DFT results

| compound | symmetry | theory | remark | average electron effective mass [mₑ] |
|---|---|---|---|---|
| MgGa2Se4 | P-42m | DFT (r2SCAN) | - | 0.18 |
| Pb5Hg2S6Se | Imm2, No. 44 | AM05 | - | 0.81 |
| CdSn2IBr5 | Cm, No. 8 | hybrid DFT (HSE06) | doubtful | 0.47 |
| Ba4Si2Se3S5 | P1, No. 1 | r2SCAN+D3(BJ)-ATM | - | 0.59 |
| CaAlGaTe4 | Ama2, No. 40 | DFT (PBEsol) | - | 0.24 |
| half-Heusler HfRhBi | - | DFT (PBEsol) | - | 0.12 |
| BiInSe3 | P21/m, No. 11 | DFT (r2SCAN) | - | 0.14 |
| Cs3K3Br2ClI3 | Cm, No. 8 | DFT (PBEsol) | - | 0.35 |
| SrCaO2 | R-3m, No. 166 | mBJ | - | 0.65 |
| K3Na2AgTe3 | Amm2, No. 38 | BEEF-vdW | - | 0.17 |
| Rb4SeS5 | Cm | r2SCAN+D4 | - | 0.61 |
| LuGa3SiGe3O14 | C2/m, No. 12 | DFT (PBEsol) | - | 0.25 |